Calculated properties

PtRh in Pmmn was studied in rMS-RPBEl, where its average volume per atom equals 14 A^3/atom.
Within HSE, K6B2As3P in P1 (remark: doubtful: it includes the strain energy of another functional's geometry) is found to have an enthalpy of mixing ΔH_mix from the C2/c end members K3BP2 and K3BAs2 of 0.123 meV atom⁻¹.
Within r²SCAN, ScInAl2O6 in P-3m1 is found to have an E_f of -3.1 eV/atom.
Within r²SCAN, Sc2AgGa3 in P3m1 is found to have a ρ_0λ along c of 77.73 10⁻¹⁶ Ω m².
KRb2TlCl6 in R-3 was studied in r²SCAN+SOC, where its electron effective mass equals 0.91 m_e.
CdY2Ag in P4/mmm (+2.4% (001) biaxial strain, out-of-plane dimension fixed) was studied in optB86b-vdW, where its density of states within about 0.2 eV of the Fermi energy equals 0.983 states/eV per atom, its average band velocity magnitude at E_F equals 2.879 10⁵ m/s, its elastic strain energy equals 11.95 meV atom⁻¹ and its direction-averaged in-plane stress σ_ip (positive for tension) equals 3.256 GPa.
ordered LaAl0.25Ga0.75 in Cm was studied in MACE-MPA-0 (machine-learned potential) (remark: doubtful: the cell is unstable against strain in DFT), where its VRH shear modulus G equals 15.58 GPa, its polycrystalline Young's modulus (Hill) equals 40.92 GPa, its Poisson's ratio (Voigt–Reuss–Hill average) equals 0.313, its polycrystalline longitudinal elastic wave velocity v_l equals 3.138 km s⁻¹, its isotropic aggregate V_S equals 1.637 km s⁻¹ and its θ_D from elastic constants equals 179.0 K.
Within RPA@r²SCAN, MgZrAuAg in F-43m is found to have an E_f of -0.4 eV/atom.
Within DSH, Ga2NP in P-4m2 is found to have a calculated direct band gap of 1.508 eV.
rock salt SrTe was studied in r²SCAN, where its average volume per atom equals 38 A^3/atom.
Within DFT-LDA, Co2AgAl3 in P4/mmm is found to have an average volume per atom of 12 A^3/atom.
LiCuIn2Te4 in I-42m was studied in PET-OMat-S (machine-learned potential), where its bulk modulus B_0 equals 32 GPa.